Calculated properties

At the r2SCAN+rVV10 level, the reaction F* + BF2* → BF3 (ligand's removal by a reducing agent's fragment; following BF3 → BF2* + F*; the grafted B is bonded to two Mo of the surface) on adsorbate-free Mo(110) (1.12 nm² supercell) shows a Bader charge of the reacting B atom at the transition state of 1.42 e.